r²SCAN predicts that an O atom (bonded to 3 Ga; 2.90 Å from the defect) at an O vacancy (charge 0; the missing O was bonded to 1 In and 2 Ga; nearest metals Ga at 1.7 Å, Ga at 1.7 Å, In at 2.5 Å, In at 2.9 Å and Ga at 3.2 Å) in amorphous InGaO_x (In/Ga = 1/1) (remark: not checked against measurements; a learned potential made the glass; with the core hole its sign may differ) has an initial-state O 1s core-level binding energy shift relative to the O average in the defect-free film of 0.41 eV and an O 1s BE shift (initial state only, same atom, defective minus pristine) of -0.12 eV.

r²SCAN predicts that an O atom (bonded to 3 In and 1 Zn; 3.54 Å from the defect) at interstitial H (charge +1; as a hydroxyl; nearest metals In at 2.6 Å, In at 2.6 Å, Ga at 2.7 Å, In at 3.1 Å and Zn at 3.2 Å) in amorphous 10:1:1 indium-gallium-zinc oxide (remark: not checked against measurements; a learned potential made the glass; without the cell's charged background, about 0.2 eV higher per unit of positive charge; with the core hole its sign may differ) has an initial-state O 1s core-level binding energy shift relative to the O average in the defect-free film of 0.10 eV and an O 1s BE shift (initial state only, same atom, defective minus pristine) of -0.04 eV.

r²SCAN predicts that an O atom (bonded to 3 In; 3.05 Å from the defect) at an O vacancy holding two H (charge +2; as one H on metal and a hydroxyl; the missing O was bonded to 3 In; nearest metals In at 2.1 Å, In at 2.1 Å, In at 2.3 Å, In at 3.4 Å and In at 3.6 Å) in amorphous In-Zn oxide (In:Zn = 5:1) (remark: not checked against measurements; a learned potential made the glass; includes a lasting rearrangement of the glass; without the cell's charged background, about 0.2 eV higher per unit of positive charge; with the core hole its sign may differ) has an initial-state O 1s core-level binding energy shift relative to the O average in the defect-free film of -0.59 eV and an O 1s BE shift (initial state only, same atom, defective minus pristine) of -0.09 eV.

r²SCAN gives an O atom (bonded to 1 In and 3 Zn; 3.50 Å from the defect) at an O vacancy (charge 0; the missing O was bonded to 2 In and 2 Zn; nearest metals Zn at 1.6 Å, Zn at 1.7 Å, In at 1.9 Å, In at 2.6 Å and Ga at 3.4 Å) in amorphous 2:1:2 indium-gallium-zinc oxide (remark: not checked against measurements; a learned potential made the glass; with the core hole its sign may differ) an initial-state O 1s core-level binding energy shift relative to the O average in the defect-free film of 0.21 eV and an O 1s BE shift (initial state only, same atom, defective minus pristine) of -0.22 eV.